| formula | space group | functional | result |
|---|---|---|---|
| Pd3Zn | Pmmm | r2SCAN+SOC | average band velocity magnitude at E_F 3.209 10⁵ m/s |
| Zr-Ga compound Zr₃Ga | No. 221 | DFT-r2SCAN | DOS within ~0.2 eV of E_F 0.711 states/eV per atom; average band velocity magnitude at E_F 3.627 10⁵ m/s; direction-averaged Drude plasma frequency 4.021 eV; bulk resistivity × MFP, directional mean 13.86 10⁻¹⁶ Ω m² |